Computed values

| Crystal | Symmetry | System | Method | Remark | Result |
|---|---|---|---|---|---|
| α-cristobalite SiO2(101) surface with 4.9 single silanol groups per nm² | - | C atom (in C5H15N2Si; bonded to 3 H and Si) of the adsorbed product of the step O-H* + SiMe2(NMe2)2 → O-SiMe(NMe2)2* + CH4, adsorbate coverage of 0.61 per nm² | r²SCAN+rVV10 | the product may have lower forms | bond length C-H 1.09 Å; bond length C-Si 1.86 Å; height above the adsorbate-free surface's top heavy atom 1.9 Å |
| OH-terminated amorphous HfO2 (6.7 OH nm⁻²) | - | HfCl4 adsorbed, simulation cell cross-section 1.19 nm² | transition-state theory on HSE06-D3(BJ)//r²SCAN+rVV10 | not checked against measurements; one patch of a glass that a learned potential made | Arrhenius activation energy of molecular desorption (250 °C) 2.91 eV; log10 of the rate constant of molecular desorption in s⁻¹ (150 °C) -17.2; log10 of the rate constant of molecular desorption in s⁻¹ (250 °C) -10.5; log10 of the rate constant of molecular desorption in s⁻¹ (350 °C) -6.0; log10 of the rate constant of molecular desorption in s⁻¹ (450 °C) -2.8 |
| adsorbate-free Mo(110) surface | - | ordered monolayer of the carboxylic acid C3H6O2 (R-COOH → RCOO* + ½ H2, R = ethyl), coverage 3.58 molecules nm⁻², 1 per surface cell | BEEF-vdW on rev-vdW-DF2 geometries | not checked against measurements; a carboxylate has bent over, and binds through its carbon too | reaction energy per molecule (from the uncoated surface and the gas, negative if favourable) -1.85 eV |
| an isolated pair of neutral Mn and Bi atoms | - | lowest electronic state found, positive if the Bi end is positive | scalar-relativistic r²SCAN | - | dipole moment (1.4 Å apart) -0.03 D; dipole moment (1.5 Å apart) -0.41 D; dipole moment (1.6 Å apart) -0.78 D; dipole moment (1.8 Å apart) -1.87 D; dipole moment (2 Å apart) -2.39 D; dipole moment (2.2 Å apart) -2.77 D |
| wurtzite Ga0.75Sc0.25N containing 12.5 at.% boron relative to total cations | - | cell and ions relaxed to zero stress, single Ga30Sc12B6N48 SQS cell | DFT-r2SCAN | not checked against measurements | static permittivity perpendicular to c (at fixed strain) 11.96; static permittivity along c (at fixed strain) 14.33 |
| zinc-blende InP | F-43m | Se on P's site, charge +1, no free-carrier scattering, 1e20 defects/cm³ | r²SCAN + T-matrix and Boltzmann transport | this method missed its lab check on dopants that give free carriers; the defect's scattering is probably a little low | lattice thermal conductivity at 300 K (free paths limited by boundaries to 20 nm) 4.35 W/(m K); lattice thermal conductivity at 300 K (free paths limited by boundaries to 100 nm) 10.5 W/(m K); lattice thermal conductivity at 300 K (free paths limited by boundaries to 1000 nm) 21.6 W/(m K) |
| the gas-phase dissociative electron attachment e⁻ + RhMe → Rh + CH3⁻ | - | - | B2GP-PLYP-D3(BJ)//ωB97X-D3(BJ) | not checked against measurements; a ground state's spin is unsure; an atom's spin-orbit lowering may be too small | thermochemical threshold energy at 0 K 2.37 eV |
| Ru at the coincidence-site interface joining Mo(110) to TiN(001) | - | 1 solute per 0.84 nm², 12:10 surface unit cell match, twist angle 26.2°, TiN strain -1.9% and -4.1% | RPBE | the same calculation in r2SCAN missed its lab check; an idealized interface, with no sites tried inside the TiN; the fracture surfaces are metastable | Rice-Wang change in the work of separation per solute atom (negative if embrittling) (solute on the TiN fracture surface) 3.29 eV |
| clean TaC(100) with adsorbed SiH4 | - | adsorbed without dissociation, 0.78/nm² | vdW-DF2 | - | shortest bond from adsorbate H to surface Ta 1.98 Å |
| single gas-phase pair of neutral He and Al atoms | - | zero of energy at infinitely separated atoms, lowest electronic state obtained | scalar-relativistic r²SCAN | not checked against measurements | interaction energy (2 Å apart) 0.476 eV; interaction energy (2.2 Å apart) 0.291 eV; interaction energy (2.4 Å apart) 0.173 eV; interaction energy (2.6 Å apart) 0.100 eV; interaction energy (2.8 Å apart) 0.057 eV |
| loss of one Sn atom from Sn(SH) to give SH in the gas phase | - | - | CCSD(T)//ωB97X-D3(BJ) | not checked against measurements; an atom's spin-orbit lowering may be too small | bond dissociation energy at 0 K 2.93 eV |
| ditantalum boride | I4/mcm | - | RPBE//rev-vdW-DF2 | not checked against measurements; has imaginary modes | harmonic enthalpy of formation at 298 K -0.544 eV/atom |